Simulation summary

compound  space group  system  theory  remark  result  measured
GeSSe  No. 156  -  r²SCAN+rVV10  -  min. optical phonon freq. at Γ (imag. as negative) 150.6 cm^-1  -
Sb2S3  R-3m  -  SevenNet-0+D3(BJ) (machine-learned potential)  -  min. optical phonon freq. at Γ (imag. as negative) 41.23 cm^-1  -
wurtzite InSb  No. 186  -  DFT-PBEsol  -  min. optical phonon freq. at Γ (imag. as negative) 28.66 cm^-1  -
InAl3N4  No. 156  same cell size and shape as GaAl3N4  DFT-PBE  -  min. optical phonon freq. at Γ (imag. as negative) 87.50 cm^-1; ⟨ε_∞⟩ 5.121  -
NbP  I41md  -  DFT-PBEsol  -  min. optical phonon freq. at Γ (imag. as negative) 185.4 cm^-1  -
SiGe  No. 8  (010) plane strained biaxially by +0.8%  MACE-MPA-0 (machine-learned potential)  -  min. optical phonon freq. at Γ (imag. as negative) 101.0 cm^-1  -
hcp Ru  No. 194  (0001) plane strained biaxially by -1%  optB88-vdW  -  min. optical phonon freq. at Γ (imag. as negative) 186.7 cm^-1  -
Cu2O  Pn-3m  -0.75% biaxial strain in the (001) plane  PET-OMat-S (machine-learned potential)  -  min. optical phonon freq. at Γ (imag. as negative) 46.84 cm^-1  -
rock-salt LaN  -  (001) plane strained biaxially by +3%  DFT-PBEsol  -  min. optical phonon freq. at Γ (imag. as negative) -251.5 cm^-1  -
TiTaAl6  No. 123  -  DFT-PBE  -  min. optical phonon freq. at Γ (imag. as negative) 135.9 cm^-1  -
TiSnS4  P2/m  on the lattice of ZrSnS4  PBE+D3(BJ)  -  min. optical phonon freq. at Γ (imag. as negative) -102.3 cm^-1  -
CuFe  R-3m  -  MACE-MPA-0 (machine-learned potential)  -  min. optical phonon freq. at Γ (imag. as negative) 110.1 cm^-1  -
CuSnO2  -  sheet, +2.4% biaxial strain in its plane  DFT-PBEsol  -  min. optical phonon freq. at Γ (imag. as negative) 148.2 cm^-1  -
wurtzite InAs  No. 186  (0001) plane strained biaxially by +3%  PET-OMAD-S (machine-learned potential)  -  min. optical phonon freq. at Γ (imag. as negative) 42.29 cm^-1  -
MgCdHgTe3  No. 156  -  PET-OMAD-S (machine-learned potential)  -  min. optical phonon freq. at Γ (imag. as negative) 15.67 cm^-1  -
ZrO2  P42/nmc  +1.2% uniaxial strain along [110]  DFT-PBEsol  -  min. optical phonon freq. at Γ (imag. as negative) 103.8 cm^-1; ⟨ε_∞⟩ 5.601; orientationally averaged refractive index in the long-wavelength limit 2.367  ZrO2 (tetragonal, P42/nmc): refractive index 2.05 (film, visible region, approximate); unstrained ZrO2 (tetragonal, P42/nmc): electronic permittivity 4.9 (orientation average)
BaReSbBi  No. 139  -  MACE-MPA-0 (machine-learned potential)  -  min. optical phonon freq. at Γ (imag. as negative) -98.91 cm^-1  -
PbSiC2  No. 156  same cell size and shape as SnSiC2  DFT-r2SCAN  -  min. optical phonon freq. at Γ (imag. as negative) 137.7 cm^-1; ⟨ε_∞⟩ 9.046; orientationally averaged refractive index in the long-wavelength limit 3.008  -
Sr2HfTiO6  No. 25  -  DFT-PBEsol  -  min. optical phonon freq. at Γ (imag. as negative) -143.7 cm^-1  -
δ1-MoN  -  (10-10) plane strained biaxially by -1%  DFT-PBEsol  -  min. optical phonon freq. at Γ (imag. as negative) 520.0 cm^-1  -
CdZnTe2  No. 160  (0001) plane strained biaxially by +1%  bond-order (force field)  -  min. optical phonon freq. at Γ (imag. as negative) 62.46 cm^-1  -
BN  No. 187  (0001) plane strained biaxially by +3%  rev-vdW-DF2  -  min. optical phonon freq. at Γ (imag. as negative) 58.81 cm^-1  -
Ge3C  No. 164  -  GFN1-xTB (tight binding)  -  min. optical phonon freq. at Γ (imag. as negative) 41.68 cm^-1  -
GaAlBi2  No. 115  +2% strain along the [001] axis, no transverse cell relaxation  DFT-PBE  -  min. optical phonon freq. at Γ (imag. as negative) 36.67 cm^-1  -
CdZnSe2  P63mc  +1.5% biaxial strain in the (0001) plane  Stillinger-Weber (force field)  -  min. optical phonon freq. at Γ (imag. as negative) 42.26 cm^-1  -
In4ScSbAs5N  No. 156  -  PET-OMat-S (machine-learned potential)  -  min. optical phonon freq. at Γ (imag. as negative) 20.07 cm^-1  -
rutile (TiO2)  -  uniaxially strained by -1.6% along [001]  DFT-PBE  doubtful  min. optical phonon freq. at Γ (imag. as negative) -25.33 cm^-1  -
anti-CdCl2-type Cs2O  -  (0001) plane strained biaxially by -1.5%  revPBE+D3(BJ)  -  min. optical phonon freq. at Γ (imag. as negative) 51.57 cm^-1  -
BaSrTi2O6  No. 123  -  DFT-PBEsol  doubtful  min. optical phonon freq. at Γ (imag. as negative) -122.8 cm^-1  -
L10 PtPd  -  -  rVV10  -  min. optical phonon freq. at Γ (imag. as negative) 135.1 cm^-1  -
Y3InC  Pm-3m  +2.4% biaxial strain in the (110) plane  optB88-vdW  -  min. optical phonon freq. at Γ (imag. as negative) 82.48 cm^-1  -
Ge3Si5  No. 25  +4.5% biaxial strain parallel to (001), zero out-of-plane strain  SevenNet-0 (machine-learned potential)  -  min. optical phonon freq. at Γ (imag. as negative) 94.46 cm^-1  -